Computed values

ordered Sr0.5Ca0.5Ge2O5 [P1]
functional: MACE-MPA-0 (machine-learned potential)
volume per atom: 12.2 Å³/atom